DFT results

[PET-OMAD-S+D3(BJ) (machine-learned potential)] ordered GaTe₀.₂₅Se₀.₇₅ [P3m1], -1.5% [1-100] uniaxial strain: volume per atom = 23.9 A^3/atom
[HSE06@PBE] MgZnAl₄Se₈ [F-43m]: calculated lowest direct bandgap = 2.587 eV
[PBE] Cs₂FI [R-3m], under 3 GPa: volumetric change = -15.05 %
[r2SCAN] LiGeVO₄ [Cmcm]: total magnetic moment per atom = 0.00 μB per atom